DFT results

cubic MnNiRhSn (F4̄3m, cubic) by r2SCAN meta-GGA -> formation energy per atom -0.37 eV/atom
hexagonal Ti₅Sb₃Se (P6₃/mcm, hexagonal) by r2SCAN meta-GGA -> formation energy per atom -0.66 eV/atom
orthorhombic Fr₂AgCoF₆ (Immm, orthorhombic) by r2SCAN+U -> formation energy per atom -2.35 eV/atom
triclinic AgScW₂O₈ (P1, triclinic) by r2SCAN meta-GGA -> formation energy per atom -2.36 eV/atom
orthorhombic CeNpS₃ (Pnma, orthorhombic) by r2SCAN meta-GGA -> formation energy per atom -2.30 eV/atom
rhombohedral CaPuBr₆ (R3̄, rhombohedral) by r2SCAN+U -> formation energy per atom -1.84 eV/atom
orthorhombic V₃IrPt₂ (Imma, orthorhombic) by r2SCAN meta-GGA -> formation energy per atom -0.62 eV/atom
monoclinic ZnGa (C2/m, monoclinic) by r2SCAN meta-GGA -> formation energy per atom 0.07 eV/atom